Calculated properties

half-Heusler titanium nickel tin(100) [F-43m, No. 216], terminated by a half-occupied layer of Ni, with TiSn beneath, from the bulk band edges; HSE06; ionization energy: 4.46 eV
Ba3Ce2(CO3)5F2 [C2/m], (001) surface, ending in 2 O over BaC, from the bulk band edges; HSE06; ionization energy: 4.87 eV
CuCdAlTe3 [Cm], (010) surface, ending in CuCdAlTe3 over CuCdAlTe3, from the bulk band edges; HSE06; ionization energy: 5.18 eV
AgInGa4Te8 [C2], (001) surface, ending in half a plane of Te over Te and AgGa, from the bulk band edges; r2SCAN+rVV10; ionization energy: 5.71 eV
CsFe3Se2O6F6(11-22) [P-3m1, No. 164], O-terminated, with a half-occupied layer of F, O, a half-occupied layer of Se, Fe, a half-occupied layer of F, F, O, O, CsFe and O beneath, from the bulk band edges; HSE06; ionization energy: 8.56 eV
ZnMgS2(11-20) [P3m1, No. 156], ZnMgS2-terminated, with ZnMgS2 beneath, from the bulk band edges; r2SCAN; ionization energy: 6.43 eV
SrNb2O11P2(0001) [R-3m, No. 166], terminated by a half-occupied layer of Sr, with O beneath, from the bulk band edges; HSE06; ionization energy: 6.44 eV
CaSr2SbN(110) [P4/mmm, No. 123], terminated by a half-occupied layer of Sr, with CaSbN beneath, from the bulk band edges; HSE06 (remark: The ionisation energy lies outside the usual range, so it may be wrong); ionization energy: 1.62 eV
In2CuPS2(100) [I-4m2, No. 119], In2CuPS2-terminated, with In2CuPS2 beneath, from the bulk band edges; r2SCAN; ionization energy: 4.92 eV
Ca2NBr (calcium nitride bromide) [R-3m, No. 166], (10-14) surface plane, Ca-terminated, with NBr beneath, from the bulk band edges; HSE06; ionization energy: 4.40 eV
stannite copper cadmium germanium selenide(101), terminated by a half-occupied layer of Cd, with Se beneath, from the bulk band edges; r2SCAN; ionization energy: 4.89 eV
GaCu2BSe4(101) [I-4, No. 82], Cu-terminated, with Se beneath, from the bulk band edges; HSE06; ionization energy: 5.51 eV
Ag3AsS4 (silver thioarsenate) [I-42m, No. 121], (001) surface plane, terminated by a half-occupied layer of Ag, with 2 S beneath, from the bulk band edges; r2SCAN; ionization energy: 5.43 eV
cavoite (V3CaO7), (100) surface plane, Ca-terminated, with 2 O, O and 2 V beneath, from the bulk band edges; HSE06; ionization energy: 4.28 eV
CaWF5 [C2/c], (11-2) surface, ending in 2 F over F, from the bulk band edges; HSE06; ionization energy: 5.40 eV
Ba4Zr3O10 [I4/mmm], (001) surface, ending in O over Ba, from the bulk band edges; r2SCAN; ionization energy: 4.08 eV
Ni4CaO8(01-12) [R-3m, No. 166], O-terminated, with O and 2 Ni beneath, from the bulk band edges; HSE06; ionization energy: 7.21 eV
CoGeS(100) [P21/c, No. 14], Ge-terminated, with Co beneath, from the bulk band edges; r2SCAN; ionization energy: 4.37 eV
Rb2CrO4 [Pnma], (010) surface, ending in O over Rb2CrO2, from the bulk band edges; HSE06; ionization energy: 7.38 eV
normal spinel magnesium indium oxide(110), terminated by a half-occupied layer of InO2, with MgInO2 beneath, from the bulk band edges; r2SCAN; ionization energy: 6.97 eV
Mg2Sn3O8 [P63mc], (11-20) surface, ending in O over half a plane of Sn2O2 and Mg2SnO4, from the bulk band edges; r2SCAN; ionization energy: 6.96 eV
WSeS (tungsten sulfoselenide) [P-3m1, No. 164], (0001) surface plane, Se-terminated, with W, Se and S beneath, from the bulk band edges; HSE06; ionization energy: 5.32 eV
AlPSe3S(1-11) [P1, No. 1], terminated by a half-occupied layer of Se, with AlP beneath, from the bulk band edges; r2SCAN+rVV10; ionization energy: 7.13 eV
PdBa2O3(110) [Immm, No. 71], O-terminated, with Ba2PdO2 beneath, from the bulk band edges; r2SCAN; ionization energy: 4.44 eV